Calculated properties

orthorhombic Au-Cd-Ag compound Au$_{6}$CdAg (space group Cmmm) by r²SCAN -> frequency of the lowest Γ-point optical mode (negative values denote imaginary frequencies) 51.30 1/cm
monoclinic ordered Rb$_{0.25}$K$_{0.5}$Na$_{0.25}$Br (space group P2/m) by r2SCAN+D3(BJ)-ATM -> frequency of the lowest Γ-point optical mode (negative values denote imaginary frequencies) 39.48 1/cm, average high-frequency dielectric constant 2.521, directionally averaged long-wavelength refractive index 1.588
tetragonal tin aluminum selenide SnAlSe (space group P4/nmm) by GGA-PBEsol -> frequency of the lowest Γ-point optical mode (negative values denote imaginary frequencies) -78.60 1/cm
Tl2LiIrCl6 (space group I4/m) by HSE -> frequency of the lowest Γ-point optical mode (negative values denote imaginary frequencies) -102.5 1/cm
monoclinic ordered Ga$_{0.25}$In$_{0.75}$P$_{0.75}$Sb$_{0.25}$ (space group Cm) by HSE -> frequency of the lowest Γ-point optical mode (negative values denote imaginary frequencies) 36.91 1/cm
rhombohedral ordered AlAs$_{0.2}$Sb$_{0.8}$ (space group R3m), shear strain of +0.75% between the [0001] and [11$\bar{2}$0] directions by r²SCAN -> frequency of the lowest Γ-point optical mode (negative values denote imaginary frequencies) 40.61 1/cm
rhombohedral Al$_{7}$N$_{2}$P$_{4}$As (space group R3m), at the lattice parameters of Ga$_{7}$N$_{2}$P$_{4}$As by r²SCAN -> frequency of the lowest Γ-point optical mode (negative values denote imaginary frequencies) 54.00 1/cm
hexagonal aluminum oxide Al$_{2}$O$_{3}$ (space group P6$_{3}$/mmc), external pressure of 4 GPa by r²SCAN -> frequency of the lowest Γ-point optical mode (negative values denote imaginary frequencies) 153.4 1/cm, lattice thermal conductivity at 300 K, averaged over x, y and z 19.80 W/(m K), κ$_{L}$ perpendicular to c at 300 K 19.46 W/(m K), c-axis κ$_{lat}$ at 300 K 20.47 W/(m K), directionally averaged lattice thermal conductivity at 300 K without isotope scattering 19.82 W/(m K) [lab value: Al2O3 (corundum, R-3c) at ambient pressure: thermal conductivity = 0.3 W/(cm K) (in the basal plane, 298 K); Al2O3 (phase not stated) at ambient pressure: thermal conductivity = 0.4 W/(cm K) (ceramic, 99.5% Al2O3); Al2O3 (sapphire, R-3c) at ambient pressure: thermal conductivity = 0.4 W/(cm K) (single crystal, along c, 300 K)]
orthorhombic HgCs$_{2}$ClBr$_{3}$ (space group Immm) by r²SCAN -> frequency of the lowest Γ-point optical mode (negative values denote imaginary frequencies) 31.75 1/cm, average high-frequency dielectric constant 3.364, directionally averaged long-wavelength refractive index 1.834
orthorhombic AlKSeTe (space group I2$_{1}$2$_{1}$2$_{1}$), +1.2% [010] uniaxial strain by GGA-PBEsol -> frequency of the lowest Γ-point optical mode (negative values denote imaginary frequencies) 39.48 1/cm, average high-frequency dielectric constant 5.265, directionally averaged long-wavelength refractive index 2.295
hexagonal ordered Ba$_{0.5}$Ca$_{0.5}$As (space group P$\bar{6}$m2) by SevenNet-0 (machine-learned potential) -> frequency of the lowest Γ-point optical mode (negative values denote imaginary frequencies) 79.10 1/cm
orthorhombic strontium yttrium copper sulfide SrYCuS$_{3}$ (space group Cmcm) by PET-OMat-S (machine-learned potential) -> frequency of the lowest Γ-point optical mode (negative values denote imaginary frequencies) 62.48 1/cm
tetragonal magnesium rhodium nickel carbide MgRh$_{2}$NiC (space group P4/mmm), -2.4% biaxial strain parallel to (110) by GGA-PBEsol -> frequency of the lowest Γ-point optical mode (negative values denote imaginary frequencies) 70.41 1/cm
Na2O (space group P-3m1) by rev-vdW-DF2 -> frequency of the lowest Γ-point optical mode (negative values denote imaginary frequencies) 221.7 1/cm
tetragonal Ba-Mn-Sn compound BaMn$_{2}$Sn$_{2}$ (space group I4/mmm), shear strain of +2.25% between the [100] and [001] directions by GGA-PBEsol (remark: doubtful: a reported test of magnetic order or of stability may not show what is said of it) -> frequency of the lowest Γ-point optical mode (negative values denote imaginary frequencies) 31.89 1/cm
rhombohedral lithium calcium silver bromide LiCa$_{2}$AgBr$_{6}$ (space group R3), +3% [1$\bar{1}$00] uniaxial strain by PET-OMat-S (machine-learned potential) -> frequency of the lowest Γ-point optical mode (negative values denote imaginary frequencies) 32.77 1/cm
HfZrO4 (space group Cmmm), at 9 GPa by GGA-PBEsol -> frequency of the lowest Γ-point optical mode (negative values denote imaginary frequencies) 55.95 1/cm
beta-cristobalite SiO$_{2}$ (space group I$\bar{4}$2d), -2% [110] uniaxial strain by GGA-PBEsol -> frequency of the lowest Γ-point optical mode (negative values denote imaginary frequencies) 133.4 1/cm, κ$_{L}$ perpendicular to c at 300 K 10.87 W/(m K) [lab value: unstrained SiO2 (quartz, P3121): thermal conductivity = 6.69 W/(m K) (single crystal, in the basal plane, 273 to 290 K)]
cubic tantalum iridium silicide TaIrSi (space group F$\bar{4}$3m) by BEEF-vdW -> frequency of the lowest Γ-point optical mode (negative values denote imaginary frequencies) 194.0 1/cm
tetragonal ordered Zn$_{0.5}$Cd$_{0.5}$Se (space group P4/mmm) by WC -> frequency of the lowest Γ-point optical mode (negative values denote imaginary frequencies) -31.21 1/cm
monoclinic Ag$_{3}$SiF$_{7}$ (space group Cm) by GGA-PBEsol -> frequency of the lowest Γ-point optical mode (negative values denote imaginary frequencies) 33.53 1/cm
Hf3Mn2In (space group Cmmm) by r²SCAN (remark: doubtful: a missing or small moment may come from starting with too little spin, or none) -> frequency of the lowest Γ-point optical mode (negative values denote imaginary frequencies) 62.18 1/cm
Cd3HgTe4 (space group R3m) by r²SCAN -> frequency of the lowest Γ-point optical mode (negative values denote imaginary frequencies) 19.66 1/cm
La2Rh (space group R-3m) by optB88-vdW -> frequency of the lowest Γ-point optical mode (negative values denote imaginary frequencies) 79.03 1/cm
Sn5GeSi3C (space group Cm), at 0.5 GPa by GGA-PBEsol -> frequency of the lowest Γ-point optical mode (negative values denote imaginary frequencies) 49.02 1/cm
CaGeO$_{3}$ perovskite (space group Pnma), +0.5% [001] uniaxial strain by r²SCAN -> frequency of the lowest Γ-point optical mode (negative values denote imaginary frequencies) 148.7 1/cm, average high-frequency dielectric constant 4.083, directionally averaged long-wavelength refractive index 2.021
tetragonal Si$_{3}$Ge$_{2}$Sn (space group I$\bar{4}$m2), external pressure of 3 GPa by GGA-PBEsol -> frequency of the lowest Γ-point optical mode (negative values denote imaginary frequencies) 55.40 1/cm, lattice thermal conductivity at 300 K, averaged over x, y and z 21.50 W/(m K), κ$_{L}$ perpendicular to c at 300 K 25.30 W/(m K), directionally averaged lattice thermal conductivity at 300 K without isotope scattering 23.49 W/(m K)
orthorhombic scandium tin oxide Sc$_{2}$SnO$_{5}$ (space group Cmc2$_{1}$) by rigid-ion Morse (force field) -> frequency of the lowest Γ-point optical mode (negative values denote imaginary frequencies) 71.67 1/cm
rhombohedral TiNa$_{2}$TeO$_{6}$ (space group R3), -1.6% biaxial strain parallel to (0001) by GGA-PBEsol -> frequency of the lowest Γ-point optical mode (negative values denote imaginary frequencies) 156.9 1/cm
YGaN2 (space group P2/m) by GGA-PBEsol -> frequency of the lowest Γ-point optical mode (negative values denote imaginary frequencies) -274.4 1/cm
tetragonal ordered In$_{0.25}$Ga$_{0.5}$Al$_{0.25}$P (space group I$\bar{4}$) by GGA-PBEsol -> frequency of the lowest Γ-point optical mode (negative values denote imaginary frequencies) 91.36 1/cm, lattice thermal conductivity at 300 K, averaged over x, y and z 34.65 W/(m K), κ$_{L}$ perpendicular to c at 300 K 35.84 W/(m K), c-axis κ$_{lat}$ at 300 K 32.26 W/(m K), directionally averaged lattice thermal conductivity at 300 K without isotope scattering 35.16 W/(m K)
hexagonal Li-Ba-Cu-Bi compound LiBa$_{2}$CuBi$_{2}$ (space group P$\bar{6}$m2) by GGA-PBEsol -> frequency of the lowest Γ-point optical mode (negative values denote imaginary frequencies) 53.36 1/cm